{"compound": "Al2As3Ga", "space_group": "I-4m2", "system": "ε_[001] = +2%, uniaxial", "method": "GGA-PBEsol", "E_strained − E_unstrained [meV/atom]": 2.118, "uniaxial stress σ (positive in tension) [GPa]": 1.538}
{"compound": "CdSe2Sn2Te", "space_group": "P3m1", "system": "under biaxial strain of +3% in the (0001) plane, other dimensions fixed", "method": "r2SCAN meta-GGA", "E_strained − E_unstrained [meV/atom]": 15.57, "average of the two in-plane principal stresses (tension taken as positive) [GPa]": 2.732}
{"compound": "AgCuS6Sc2Sn2", "space_group": "Cm", "system": "ε_[100] = -1%, uniaxial", "method": "r2SCAN meta-GGA", "E_strained − E_unstrained [meV/atom]": 0.308, "uniaxial stress σ (positive in tension) [GPa]": -0.463}
{"compound": "CsIO6Ti", "space_group": "P312", "system": "under biaxial strain of -2% in the (0001) plane", "method": "GGA-PBEsol", "E_strained − E_unstrained [meV/atom]": 9.033, "average of the two in-plane principal stresses (tension taken as positive) [GPa]": -4.241}
{"compound": "α-AgGaO2", "space_group": "R-3m", "system": "+2% uniaxial strain along [11-20]", "method": "r2SCAN meta-GGA", "E_strained − E_unstrained [meV/atom]": 3.062, "uniaxial stress σ (positive in tension) [GPa]": 4.016}
{"compound": "BaBi2O4", "space_group": "C2/m", "system": "under biaxial strain of +2.4% in the (100) plane", "method": "r²SCAN+D3(BJ)", "E_strained − E_unstrained [meV/atom]": 4.971, "average of the two in-plane principal stresses (tension taken as positive) [GPa]": 1.662}
{"compound": "InB3N4", "space_group": "P-43m", "system": "+1% biaxial strain in the (111) plane", "method": "SevenNet-0 (machine-learned potential)", "E_strained − E_unstrained [meV/atom]": 2.285, "average of the two in-plane principal stresses (tension taken as positive) [GPa]": 4.593}
{"compound": "Cd6SSe7Zn2", "space_group": "P3m1", "system": "under biaxial strain of +1.5% in the (0001) plane", "method": "r2SCAN meta-GGA", "E_strained − E_unstrained [meV/atom]": 3.320, "average of the two in-plane principal stresses (tension taken as positive) [GPa]": 1.298}
{"compound": "D022 TaNi3", "space_group": "I4/mmm", "system": "-2.4% biaxial strain in the (001) plane", "method": "EAM (force field)", "E_strained − E_unstrained [meV/atom]": 14.38, "average of the two in-plane principal stresses (tension taken as positive) [GPa]": -8.312}
{"compound": "cuprite cuprous oxide", "system": "[110], [001] shear strain component = +4.5%", "method": "GGA-PBEsol", "E_strained − E_unstrained [meV/atom]": 0.350, "shear stress σ_s [GPa]": 0.209}
{"compound": "two-layer pseudowollastonite (CaSiO3)", "space_group": "C2/c", "system": "+2% biaxial strain in the (001) plane, other dimensions held", "method": "GGA-PBEsol", "E_strained − E_unstrained [meV/atom]": 5.321, "average of the two in-plane principal stresses (tension taken as positive) [GPa]": 3.102}
{"compound": "CuPt-type AlInP2", "system": "under biaxial strain of -3% in the (0001) plane, other dimensions fixed", "method": "GGA-PBEsol", "E_strained − E_unstrained [meV/atom]": 25.28, "average of the two in-plane principal stresses (tension taken as positive) [GPa]": -6.257}
{"compound": "CrIr3Mn3V", "space_group": "P-6m2", "system": "ε_[11-20] = +2%, uniaxial", "method": "SevenNet-l3i5 (machine-learned potential)", "E_strained − E_unstrained [meV/atom]": 1.557, "uniaxial stress σ (positive in tension) [GPa]": 1.747}
{"compound": "CrMo2W", "space_group": "F-43m", "system": "under biaxial strain of -2.25% in the (001) plane, other dimensions fixed", "method": "MACE-MPA-0 (machine-learned potential)", "E_strained − E_unstrained [meV/atom]": 39.36, "average of the two in-plane principal stresses (tension taken as positive) [GPa]": -20.24}
{"compound": "CSi5", "space_group": "I-4m2", "system": "under biaxial strain of +1.5% in the (001) plane", "method": "PET-OMAD-S (machine-learned potential)", "E_strained − E_unstrained [meV/atom]": 3.964, "average of the two in-plane principal stresses (tension taken as positive) [GPa]": 2.526}
{"compound": "SnSi4Ge2C", "space_group": "Cm", "system": "-4.5% biaxial strain in the (001) plane, other dimensions held", "method": "GGA-PBEsol", "E_strained − E_unstrained [meV/atom]": 53.15, "average of the two in-plane principal stresses (tension taken as positive) [GPa]": -11.17}
{"compound": "indium antimonide-I", "system": "uniaxially strained by +2.4% along [001], zero transverse strain", "method": "GGA-PBEsol", "E_strained − E_unstrained [meV/atom]": 3.661, "uniaxial stress σ (positive in tension) [GPa]": 1.415}
{"compound": "CdF4Rb2", "space_group": "I4/mmm", "system": "under biaxial strain of +1.6% in the (001) plane", "method": "r2SCAN meta-GGA", "E_strained − E_unstrained [meV/atom]": 2.507, "average of the two in-plane principal stresses (tension taken as positive) [GPa]": 1.252}
{"compound": "AlAsSeSi", "space_group": "P3m1", "system": "ε_[11-20] = +2%, uniaxial", "method": "rVV10", "E_strained − E_unstrained [meV/atom]": 2.832, "uniaxial stress σ (positive in tension) [GPa]": 1.798}
{"compound": "3R-tungsten disulfide", "system": "ε_[11-20] = +1%, uniaxial", "method": "PET-OMat-S+D3(BJ) (machine-learned potential)", "E_strained − E_unstrained [meV/atom]": 1.123, "uniaxial stress σ (positive in tension) [GPa]": 2.072}
{"compound": "zinc sulfide", "space_group": "P3m1", "system": "under biaxial strain of -1% in the (11-20) plane", "method": "r2SCAN meta-GGA", "E_strained − E_unstrained [meV/atom]": 1.764, "average of the two in-plane principal stresses (tension taken as positive) [GPa]": -1.451}
{"compound": "alpha-vanadium pentoxide", "space_group": "Pmmn", "system": "under biaxial strain of +3% in the (100) plane", "method": "GGA-PBEsol", "E_strained − E_unstrained [meV/atom]": 6.556, "average of the two in-plane principal stresses (tension taken as positive) [GPa]": 2.517}
{"compound": "Mg3Zr2", "space_group": "R-3m", "system": "under biaxial strain of +3% in the (0001) plane", "method": "PET-MAD-S 1.6 (machine-learned potential)", "E_strained − E_unstrained [meV/atom]": 13.54, "average of the two in-plane principal stresses (tension taken as positive) [GPa]": 3.047}
{"compound": "MgSe3TeZn3", "space_group": "Amm2", "system": "under biaxial strain of -3% in the (001) plane", "method": "PET-OMAD-S (machine-learned potential)", "E_strained − E_unstrained [meV/atom]": 8.958, "average of the two in-plane principal stresses (tension taken as positive) [GPa]": -1.994}
{"compound": "BCLa4Pd2Zn2", "space_group": "I4/mmm", "system": "ε_[100] = -2.4%, uniaxial", "method": "PET-MAD-S 1.6 (machine-learned potential)", "E_strained − E_unstrained [meV/atom]": 1.421, "uniaxial stress σ (positive in tension) [GPa]": -0.881}
{"compound": "Ag3RbTe2", "space_group": "P-3m1", "system": "under biaxial strain of +1.6% in the (0001) plane, other dimensions fixed", "method": "r²SCAN+D4", "E_strained − E_unstrained [meV/atom]": 2.331, "average of the two in-plane principal stresses (tension taken as positive) [GPa]": 0.626}
{"compound": "Heusler Co2FeGe", "space_group": "Fm-3m", "system": "ε_[111] = +0.8%, uniaxial", "method": "MACE-MPA-0 (machine-learned potential)", "E_strained − E_unstrained [meV/atom]": 0.781, "uniaxial stress σ (positive in tension) [GPa]": 2.625}
{"compound": "Bi2OS2", "space_group": "P4/nmm", "system": "under biaxial strain of +3% in the (001) plane, other dimensions fixed", "method": "r²SCAN+D3(BJ)", "E_strained − E_unstrained [meV/atom]": 25.21, "average of the two in-plane principal stresses (tension taken as positive) [GPa]": 5.772}
{"compound": "InSbSeTe2", "space_group": "C2/m", "system": "+3% uniaxial strain along [010]", "method": "rVV10", "E_strained − E_unstrained [meV/atom]": 3.951, "uniaxial stress σ (positive in tension) [GPa]": 1.317}
{"compound": "cubic silicon nitride", "system": "under biaxial strain of +3% in the (111) plane, other dimensions fixed", "method": "GGA-PBEsol", "E_strained − E_unstrained [meV/atom]": 36.20, "average of the two in-plane principal stresses (tension taken as positive) [GPa]": 21.79}
{"compound": "ZnTe", "space_group": "F-43m", "system": "+4.5% shear strain between [110] and [001]", "method": "PET-OMat-S+D3(BJ) (machine-learned potential)", "E_strained − E_unstrained [meV/atom]": 5.175, "shear stress σ_s [GPa]": 1.350}
{"compound": "TaW4", "space_group": "R-3m", "system": "under biaxial strain of +1% in the (11-20) plane", "method": "PET-OMAD-S (machine-learned potential)", "E_strained − E_unstrained [meV/atom]": 4.057, "average of the two in-plane principal stresses (tension taken as positive) [GPa]": 3.998}